First-principles data

When Ac2ZnHg in No. 225 is calculated with PET-OMat-S (machine-learned potential), the bulk modulus is 41 GPa.
When SrAs2O6 in No. 162 is calculated with DFT (PBE), the bulk modulus is 110 GPa.
We ran DFT (PBEsol) on In3AlN4 in No. 156 and found that its bulk modulus is 148 GPa.
We ran PET-MAD-S 1.6 (machine-learned potential) on HfSiC2 in Pm and found that its bulk modulus is 175 GPa.
We ran MACE-MPA-0 (machine-learned potential) on Sr2NbSnO6 in P4/mmm and found that its bulk modulus is 132 GPa.
We ran MACE-MPA-0 (machine-learned potential) on Ta2VN3 in No. 174 and found that its bulk modulus is 244 GPa.
When MnFe2 in No. 12 is calculated with MEAM (force field), the bulk modulus is 148 GPa.
When L12 Ni3Pd is calculated with EAM (force field), the bulk modulus is 157 GPa.
We ran MACE-MPA-0 (machine-learned potential) on cubic SrTaO3 and found that its bulk modulus is 183 GPa.
When B1 gallium nitride is calculated with PBE+D3, the bulk modulus is 217 GPa. In the lab, it shows a bulk modulus of 208 GPa (rock salt, high-pressure phase, bulk sample, high-pressure X-ray diffraction).
When YMg2 in No. 191 is calculated with PET-MAD-S 1.6 (machine-learned potential), the bulk modulus is 34 GPa.
When Li2IrCd in F-43m is calculated with DFT (PBEsol), the bulk modulus is 85 GPa.
We ran MACE-MPA-0 (machine-learned potential) on Fe2CoPd3Ni2 in Pmmm and found that its bulk modulus is 176 GPa.
We ran SevenNet-l3i5 (machine-learned potential) on Mg4ZrSiO8 in No. 12 and found that its bulk modulus is 140 GPa.
We ran PET-OMat-S (machine-learned potential) on TaTi2RuO8 in No. 47 and found that its bulk modulus is 215 GPa.
When BiSb (bismuth antimonide) in No. 160 is calculated with DFT-LDA, the bulk modulus is 46 GPa.